Calculated properties

compound; case; functional; result
gaseous Y(OH); name: hydroxoyttrium; ωB97X-D3(BJ); distance between the yttrium and oxygen atoms 1.954 Å
intermediate 1 in the scission of the Y-O bond of Y2O3 (cluster model Y(OH)F(H2O)-OY(OH)2(H2O)) by H3PO4 in an aqueous medium; "3 further explicit waters, etchant at 1 mol/L, a path on which the metal first binds the new group; at this point: with the bond whole and a new group other than water on the metal"; B3LYP-D4/C-PCM; Y–O distance to the leaving group 2.266 Å
second intermediate in Y–O bond cleavage of YF2(H2O)-OY(OH)2(H2O) (Y2O3 cluster model) by HF in water; "3 further explicit waters, etchant at 1 mol/L, a path on which the metal first binds the new group; at this point: with the bond whole and a new group other than water on the metal"; B3LYP-D4/C-PCM; Y–O distance to the leaving group 2.515 Å
first transition state in the aqueous cleavage of the Y-O bond of Y(OH)2(H2O)-OSi(OH)3 (a cluster model of a silicate of Y) by H3PO4; "3 further explicit waters, etchant at 1 mol/L, a path on which the metal first binds the new group; at this point: Y-O forms"; B3LYP-D4/C-PCM; "Y–O distance to the leaving group 2.134 Å; imaginary-mode frequency νi (magnitude) 82 cm⁻¹; forming Y–O bond distance 3.110 Å; angle between the forming bond and the leaving-group bond 85 deg"
first intermediate in the cleavage of the Y–O bond of the Y2O3 cluster model Y(OH)F(H2O)-OY(OH)2(H2O) by HF2⁻ in water; "3 further explicit waters, etchant at 1 mol/L, a path on which the metal first binds the new group; at this point: with the bond whole and a new group other than water on the metal"; B3LYP-D4/C-PCM; Y–O distance to the leaving group 2.304 Å
second intermediate in Y–O bond cleavage of YCl2(H2O)-OY(OH)2(H2O) (Y2O3 cluster model) by H3PO4 in water; "3 further explicit waters, etchant at 1 mol/L, a path on which the metal first binds the new group; at this point: with the bond whole and a new group other than water on the metal"; B3LYP-D4/C-PCM; Y–O distance to the leaving group 2.531 Å